Simulation summary

- Al2AgPtTi2(11-20) slab in P-6m2, #187, t_film = 8.8 Å: optB88-vdW calculated Eg 0.00 eV
- Ti2InN in P63/mmc, (10-10) surface, 7.9 Å film: HSE06 hybrid DFT calculated Eg 0.00 eV [experiment: bulk Ti2InN (Cr2AlC type, P63/mmc): band gap = 0 eV (a metal, no gap)]
- Rh2O3(II)-type Ga2O3(010) slab, t_film = 5.0 Å: r2SCAN meta-GGA calculated Eg 1.80 eV [experiment: bulk Ga2O3 (β, C2/m): optical gap = 4.55 eV (single crystal, (010) face, UV transmission)]
- Na2KSb, (110) thin film, thickness ~8 Å, Ag replacing the outermost Na atoms: HSE06 hybrid DFT calculated Eg 0.00 eV